Task: estimate the rev-vdW-DF2//r²SCAN+rVV10 result for the reaction O(g) → O(surface) on clean ZrN(100) surface after uptake of 1.2 O atoms/nm² (0.84 nm² cell) (remark: not checked against measurements; a rebuilt layer, which a real surface needn't reach).
Answer: ΔEr averaged over coverage from 0 to this value -6.41 eV

Q: What does RPBE//r²SCAN+rVV10 give for the reaction H2O(g) → O(surface) + H2(g) on Ge(111), with one Cl on each top Ge atom, after adsorbing 0.8 O per nm² (1.25 nm² cell) (remark: r2SCAN+rVV10 missed its lab check on metals; a rebuilt layer, which a real surface needn't reach)?
A: The ΔEr averaged over coverage from 0 to this value is 1.48 eV.

Q: What does HSE06//r²SCAN+rVV10 give for the reaction HCl(g) → HCl(surface, split or whole) on OH-terminated amorphous Al2O3 (restructured, HCl uptake of 0.9 molecules nm⁻²) (1.11 nm² cell) (remark: not checked against measurements; a rebuilt layer, which a real surface needn't reach; one patch of a glass that a learned potential made)?
A: The ΔEr averaged over coverage from 0 to this value is -1.54 eV.

Task: estimate the rev-vdW-DF2//r²SCAN+rVV10 result for the reaction I(g) → I(surface) on clean InP(110) surface after uptake of 1.4 I atoms/nm² (1.47 nm² cell) (remark: r2SCAN+rVV10 missed its lab check on metals).
Answer: ΔEr averaged over coverage from 0 to this value -2.20 eV

Task: estimate the r²SCAN+rVV10 result for the reaction 1/2 S2(g) → S(surface) on Nb(110) + 4.3 S/nm² (adsorbed on the bare surface) (0.92 nm² cell) (remark: this method missed its lab check).
Answer: ΔEr averaged over coverage from 0 to this value -4.43 eV and average ΔE of reaction over the coverage range from 3.3 per nm² to the present coverage -4.39 eV

Q: What does r²SCAN+rVV10 give for the reaction 1/2 F2(g) → F(surface) on hexagonal 4H-SiC(11-20), initially bare, with F adsorbed at 22.4 per nm² (1.07 nm² cell) (remark: this method missed its lab check on metals; a rebuilt layer, which a real surface needn't reach)?
A: The ΔEr averaged over coverage from 0 to this value is -4.22 eV and the average ΔE of reaction over the coverage range from 18.7 per nm² to the present coverage is -4.06 eV.

Q: What does rev-vdW-DF2//r²SCAN+rVV10 give for the reaction 1/2 I2(g) → I(surface) on Ru(0001) + 4.0 I/nm² (adsorbed on the bare surface) (0.76 nm² cell) (remark: r2SCAN+rVV10 missed its lab check)?
A: The ΔEr averaged over coverage from 0 to this value is -2.50 eV and the average ΔE of reaction over the coverage range from 1.3 per nm² to the present coverage is -2.52 eV.

Task: estimate the r²SCAN+rVV10 result for the reaction H2S(g) → S(surface) + H2(g) on C54-type TiSi2(001), clean and reconstructed, after S adsorption at 11.5 nm⁻² (1.57 nm² cell) (remark: not checked against measurements; a rebuilt layer, which a real surface needn't reach).
Answer: ΔEr averaged over coverage from 0 to this value -1.36 eV

Q: What does r²SCAN+rVV10 give for the reaction HF(g) → HF(surface, split or whole) on clean adatom/rest-atom reconstructed Si(111)-(2×2) after uptake of 3.9 HF/nm² (1.53 nm² cell) (remark: this method missed its lab check on metals; a rebuilt layer, which a real surface needn't reach)?
A: The ΔEr averaged over coverage from 0 to this value is -2.88 eV and the average ΔE of reaction over the coverage range from 2.0 per nm² to the present coverage is -2.55 eV.

Task: estimate the HSE06//r²SCAN+rVV10 result for the reaction NH2(surface) + HCl(g) → Cl(surface) + NH3(g) on GaN(10-10) terminated by one NH2 per top Ga and one H per top N, after NH2→Cl substitution of 2.0 per nm² (0.99 nm² cell) (remark: not checked against measurements).
Answer: ΔEr averaged over coverage from 0 to this value -1.15 eV and average ΔE of reaction over the coverage range from 1.0 per nm² to the present coverage -1.15 eV

Task: estimate the RPBE//r²SCAN+rVV10 result for the reaction HF(g) → HF(surface, split or whole) on initially bare diamond(100), with symmetric dimers (2×1), after adsorbing 1.0 HF per nm² (1.01 nm² cell) (remark: r2SCAN+rVV10 missed its lab check on metals; r2SCAN+rVV10's magnetism here may be an artefact).
Answer: ΔEr averaged over coverage from 0 to this value -2.71 eV

Q: What does rev-vdW-DF2//r²SCAN+rVV10 give for the reaction 1/2 F2(g) → F(surface) on Ag(111) + 4.6 F/nm² (adsorbed on the bare surface) (0.86 nm² cell) (remark: r2SCAN+rVV10 missed its lab check)?
A: The ΔEr averaged over coverage from 0 to this value is -2.52 eV and the average ΔE of reaction over the coverage range from 3.5 per nm² to the present coverage is -2.47 eV.